First-principles data

Crystal  Space group  Method  Cell volume per atom [Å³ per atom]
Ag3Zn6Al  P21/m  r²SCAN  15.1